Relaxed structures from a DFT study of La substituting for Hf at the (-111) twin boundary in monoclinic HfO2

They can include metastable forms and reference structures, such as a clean host or a free molecule. Learned potentials proposed many of the starting structures, and made any amorphous part.

A periodic cell (120 Hf and 240 O atoms), relaxed in r2SCAN:
360
Lattice="10.2331 -6.5272 0 9.9524 6.5272 0 3.0351 1.2752 31.4417" pbc="T T T"
O 9.173 -2.845 0.048
O 5.668 3.681 0.048
O 12.397 3.682 0.048
O 5.576 0.712 0.857
O 12.304 0.712 0.856
O 19.033 0.712 0.856
O 2.691 0.086 1.215
O 9.419 0.086 1.215
O 16.147 0.086 1.215
O 11.066 -3.352 1.438
O 7.56 3.175 1.439
O 14.289 3.175 1.438
O 7.309 -1.197 1.645
O 14.037 -1.197 1.644
O 10.533 5.33 1.643
Hf 10.988 -5.562 1.698
Hf 7.483 0.965 1.699
Hf 14.211 0.965 1.699
Hf 9.316 -2.004 1.91
Hf 16.044 -2.004 1.909
Hf 12.541 4.524 1.909
Hf 6.104 -2.689 2.32
Hf 12.832 -2.689 2.321
Hf 9.328 3.837 2.319
O 8.025 -3.562 2.407
O 14.752 -3.561 2.406
Hf 4.305 0.923 2.425
Hf 11.034 0.923 2.425
Hf 17.762 0.923 2.424
O 11.249 2.966 2.407
O 4.516 -1.238 2.76
O 11.243 -1.238 2.761
O 17.972 -1.238 2.759
O 12.553 -4.71 3.01
O 9.048 1.816 3.009
O 15.777 1.817 3.009
O 9.772 -5.523 3.324
O 6.267 1.006 3.325
O 12.995 1.004 3.325
O 9.038 -1.554 3.971
O 15.766 -1.555 3.97
O 12.262 4.973 3.969
O 6.26 -2.386 4.357
O 12.988 -2.386 4.358
O 9.484 4.141 4.356
O 4.067 0.714 4.596
O 10.796 0.714 4.596
O 17.524 0.714 4.594
Hf 4.246 -1.473 4.886
Hf 10.972 -1.473 4.887
Hf 17.701 -1.474 4.884
O 10.817 -3.513 5.005
O 7.313 3.014 5.006
O 14.041 3.014 5.004
Hf 12.766 -4.431 5.159
Hf 9.262 2.096 5.158
Hf 15.989 2.095 5.157
Hf 9.524 -5.073 5.326
Hf 6.019 1.454 5.329
Hf 12.747 1.454 5.328
O 1.238 0.568 5.5
O 7.966 0.568 5.5
O 14.693 0.568 5.499
Hf 7.778 -1.463 5.585
Hf 14.507 -1.465 5.584
Hf 11.004 5.062 5.581
O 8.009 -3.657 5.893
O 14.737 -3.657 5.895
O 11.232 2.87 5.894
O 5.787 -0.571 6.091
O 12.514 -0.571 6.094
O 19.244 -0.571 6.089
O 9.701 -1.361 6.479
O 16.429 -1.361 6.475
O 12.926 5.163 6.476
O 12.557 -3.973 7.149
O 9.053 2.551 7.149
O 15.78 2.553 7.146
O 9.755 -4.796 7.515
O 6.249 1.732 7.518
O 12.976 1.731 7.517
O 7.529 -1.688 7.733
O 14.257 -1.689 7.733
O 10.754 4.838 7.73
Hf 7.768 -3.883 8.039
Hf 14.494 -3.883 8.044
Hf 10.99 2.645 8.044
O 4.071 0.609 8.15
O 10.8 0.609 8.157
O 17.529 0.61 8.153
Hf 6.018 -0.279 8.3
Hf 12.744 -0.282 8.297
Hf 19.479 -0.282 8.288
Hf 9.501 -0.944 8.485
Hf 16.23 -0.943 8.479
Hf 12.726 5.584 8.48
O 4.721 -1.836 8.612
O 11.45 -1.836 8.614
O 7.945 4.692 8.607
Hf 11.262 -3.872 8.731
Hf 7.757 2.658 8.731
Hf 14.483 2.657 8.729
O 1.268 0.464 9.039
O 7.995 0.464 9.042
O 14.718 0.463 9.039
O 9.275 -2.959 9.25
O 5.77 3.57 9.252
O 12.498 3.57 9.251
O 13.2 -3.783 9.627
O 16.424 2.749 9.618
O 9.695 2.751 9.626
O 5.81 0.147 10.292
O 12.541 0.141 10.3
O 19.281 0.138 10.284
O 3.01 -0.657 10.673
O 9.739 -0.655 10.678
O 16.464 -0.657 10.668
O 11.018 -4.095 10.876
O 7.513 2.431 10.874
O 14.246 2.435 10.875
Hf 7.75 0.249 11.194
Hf 14.464 0.232 11.184
Hf 10.982 6.766 11.195
O 7.56 -1.79 11.265
O 14.283 -1.797 11.272
O 10.785 4.731 11.284
Hf 9.506 -2.681 11.44
Hf 16.231 -2.68 11.439
Hf 12.729 3.847 11.443
Hf 12.986 -3.34 11.627
Hf 9.487 3.186 11.627
Hf 16.216 3.211 11.607
O 4.71 2.293 11.773
O 11.444 2.287 11.766
O 18.162 2.286 11.759
Hf 18.007 0.244 11.867
Hf 4.525 0.257 11.894
Hf 11.255 0.255 11.904
O 11.462 -1.934 12.176
O 7.958 4.584 12.17
O 14.685 4.594 12.179
O 2.531 1.164 12.426
O 9.264 1.165 12.425
O 15.993 1.157 12.405
O 6.465 0.321 12.777
O 13.217 0.326 12.805
O 19.932 0.322 12.782
O 9.268 -2.239 13.436
O 15.991 -2.191 13.432
O 12.499 4.3 13.44
O 13.2 -3.039 13.773
O 9.705 3.489 13.774
O 16.441 3.487 13.752
O 4.272 0.017 14.035
O 11.013 0.019 14.034
O 17.746 0.011 14.002
O 10.987 -4.183 14.336
Hf 11.227 -2.14 14.334
O 7.495 2.347 14.325
Hf 7.719 4.377 14.334
Hf 14.452 4.387 14.344
Hf 16.167 1.462 14.435
O 14.25 2.344 14.362
Hf 12.925 -5.029 14.566
Hf 9.43 1.496 14.571
Hf 6.224 0.774 14.802
Hf 12.96 0.79 14.837
Hf 19.672 0.781 14.821
Hf 8.048 -2.178 15.049
Hf 14.776 -2.194 15.046
O 8.196 -0.066 15.024
Hf 11.266 4.345 15.044
O 14.968 -0.019 15.145
O 11.401 6.469 15.055
O 17.929 2.122 15.33
O 4.576 2.17 15.26
O 11.317 2.161 15.273
O 6.109 -1.324 15.555
O 12.853 -1.327 15.576
O 9.313 5.185 15.585
O 9.961 -1.913 15.905
O 16.676 -1.946 15.918
O 13.164 4.596 15.927
O 12.668 -4.28 16.665
O 6.392 1.565 16.699
O 13.137 1.595 16.731
O 19.838 1.59 16.706
O 9.165 2.227 16.665
O 15.871 2.671 16.967
O 14.671 -2.565 17.254
O 8.028 -2.543 17.253
O 11.155 3.978 17.252
O 4.587 -0.273 17.391
O 11.325 -0.233 17.375
O 18.034 -0.232 17.392
Hf 4.473 1.791 17.492
Hf 11.193 1.823 17.503
Hf 17.898 1.85 17.535
Hf 6.069 -1.75 17.7
Hf 12.836 -1.611 17.735
Hf 9.31 4.919 17.735
Hf 9.505 -1.154 17.902
Hf 16.229 -1.17 17.894
Hf 12.721 5.373 17.913
Hf 11.242 -4.732 18.149
O 7.529 -0.303 18.111
O 14.245 -0.265 18.177
Hf 7.736 1.742 18.154
Hf 14.448 1.817 18.212
O 10.731 6.269 18.175
O 11.008 -2.58 18.429
O 7.494 3.937 18.422
O 14.152 3.969 18.504
O 2.914 0.906 18.747
O 16.351 0.889 18.719
O 9.651 0.906 18.756
O 5.694 1.909 19.11
O 12.405 1.935 19.135
O 19.146 1.942 19.117
O 13.155 -2.327 19.666
O 9.648 4.197 19.664
O 16.366 4.207 19.672
O 9.236 -1.486 20.023
O 15.963 -1.493 20.017
O 12.432 5.068 20.05
O 11.411 -4.542 20.335
O 7.91 1.977 20.335
O 14.64 1.985 20.363
Hf 11.2 -2.377 20.613
O 18.131 -0.319 20.642
Hf 7.695 4.143 20.604
Hf 14.411 4.175 20.64
O 4.665 -0.311 20.679
O 11.406 -0.319 20.66
Hf 2.692 0.573 20.864
Hf 9.433 0.566 20.862
Hf 16.161 0.558 20.857
Hf 5.939 1.246 21.047
Hf 19.394 1.246 21.048
Hf 12.663 1.246 21.059
Hf 7.699 -2.382 21.274
Hf 14.432 -2.384 21.276
O 3.98 2.112 21.266
O 10.702 2.109 21.282
O 17.431 2.106 21.256
Hf 10.919 4.148 21.281
O 7.465 -0.2 21.581
O 14.193 -0.203 21.58
O 10.678 6.336 21.591
O 9.675 -3.262 21.825
O 6.175 3.264 21.823
O 12.895 3.271 21.833
O 12.483 -2.439 22.181
O 8.973 4.095 22.18
O 15.714 4.094 22.191
O 16.375 0.073 22.842
O 9.645 0.068 22.851
O 12.864 6.604 22.852
O 5.714 0.935 23.223
O 12.442 0.936 23.225
O 19.164 0.939 23.221
O 7.932 -2.169 23.437
O 14.659 -2.169 23.435
O 11.149 4.361 23.44
Hf 7.697 0.018 23.741
Hf 14.426 0.02 23.74
Hf 10.917 6.55 23.744
O 11.393 -4.463 23.824
O 7.891 2.062 23.821
O 14.617 2.063 23.826
Hf 5.935 2.951 24.009
Hf 12.661 2.955 24.013
Hf 19.391 2.954 24.01
Hf 12.69 -2.92 24.175
Hf 9.183 3.608 24.175
Hf 15.915 3.606 24.18
O 10.736 -2.03 24.357
O 17.463 -2.03 24.354
Hf 4.201 0.014 24.439
Hf 10.929 0.013 24.44
Hf 17.658 0.013 24.438
O 13.958 4.499 24.356
O 14.198 -4.325 24.741
O 10.693 2.201 24.742
O 17.42 2.201 24.743
O 6.186 -0.902 24.955
O 12.915 -0.902 24.953
O 19.639 -0.9 24.954
O 8.981 -0.044 25.33
O 15.711 -0.047 25.326
O 12.205 6.484 25.331
O 6.138 2.476 25.997
O 12.865 2.478 26
O 19.594 2.476 25.998
O 12.451 -3.227 26.355
O 8.946 3.301 26.354
O 15.674 3.3 26.357
O 4.436 0.234 26.589
O 11.165 0.233 26.59
O 17.892 0.234 26.589
Hf 14.431 -4.111 26.909
O 7.916 -2.073 26.925
O 14.645 -2.073 26.925
Hf 10.926 2.417 26.91
Hf 17.655 2.416 26.911
O 11.139 4.455 26.925
Hf 12.686 -1.207 27.128
Hf 9.181 5.321 27.129
Hf 15.909 5.321 27.129
Hf 9.194 -0.524 27.32
Hf 15.922 -0.523 27.319
Hf 12.417 6.004 27.32
O 7.225 0.354 27.503
O 13.954 0.355 27.501
O 20.681 0.355 27.503
Hf 10.935 -4.125 27.568
Hf 7.43 2.402 27.567
Hf 14.159 2.402 27.569
O 10.709 -1.938 27.838
O 17.437 -1.938 27.838
O 13.933 4.59 27.839
O 12.908 -5.02 28.14
O 9.403 1.507 28.14
O 16.131 1.507 28.141
O 5.47 2.353 28.518
O 12.198 2.353 28.519
O 18.927 2.353 28.519
O 12.93 -1.87 29.065
O 9.425 4.656 29.065
O 16.154 4.657 29.066
O 8.979 -0.839 29.459
O 15.707 -0.839 29.458
O 12.202 5.689 29.459
O 11.174 -3.915 29.699
O 7.67 2.612 29.698
O 14.398 2.612 29.7
Hf 10.893 -1.729 30.001
Hf 17.621 -1.729 30.001
Hf 14.117 4.798 30.002
O 4.368 0.339 30.091
O 11.097 0.339 30.092
O 17.825 0.339 30.091
Hf 9.107 1.201 30.287
Hf 15.836 1.201 30.287
Hf 22.564 1.201 30.287
Hf 5.806 1.793 30.497
Hf 12.534 1.793 30.498
Hf 19.263 1.793 30.498
Hf 14.158 -1.773 30.664
Hf 10.653 4.754 30.664
Hf 17.382 4.754 30.664
O 7.277 0.3 30.816
O 14.006 0.3 30.816
O 20.734 0.3 30.817
O 14.081 -3.931 30.949
O 10.576 2.596 30.949
O 17.305 2.596 30.949
O 9.454 -2.585 31.25
O 16.182 -2.586 31.248
O 12.678 3.943 31.251
